Simulation summary

* Bi<sub>2</sub>AlGa<sub>2</sub>InSb<sub>2</sub> [No. 160]: Meep, on r2SCAN (remark: a lower bound) wire-grid polarisation extinction ratio for 365 nm light 67.6 dB
* Bi<sub>2</sub>AlGa [No. 122]: Meep, on r2SCAN+rVV10 wire-grid polarisation extinction ratio for 365 nm light 53.1 dB, WGP transmittance at 365 nm 58 %
* Zn<sub>3</sub>CdMg<sub>2</sub>Sr<sub>3</sub>Sb<sub>6</sub> [No. 8]: Meep, on r2SCAN with the gap of HSE06 wire-grid polarisation extinction ratio for 365 nm light 64.8 dB, WGP transmittance at 365 nm 58 %
* Ga4BiSb3 [I-42m]: Meep, on r2SCAN wire-grid polarisation extinction ratio for 365 nm light 58.8 dB, WGP transmittance at 365 nm 57 %
* Re4Os2Ir [P21/m]: Meep, on r2SCAN wire-grid polarisation extinction ratio for 365 nm light 46.2 dB, WGP transmittance at 365 nm 61 %
* LuCoH3 [Cmcm]: Meep, on r2SCAN with the gap of HSE06 wire-grid polarisation extinction ratio for 365 nm light 23.9 dB, WGP transmittance at 365 nm 65 %
* SbSiSe3 [P21/c]: Meep, on r2SCAN with the gap of HSE06 wire-grid polarisation extinction ratio for 365 nm light 40.2 dB, WGP transmittance at 365 nm 57 %
* Sc3TiRh4AsTe3 [P-42m], gap: HSE06, wavelength: 365, period: 100, width: 30, height: 150: Meep, on r2SCAN with the gap of HSE06 wire-grid polarisation extinction ratio for 365 nm light 48.5 dB, WGP transmittance at 365 nm 60 %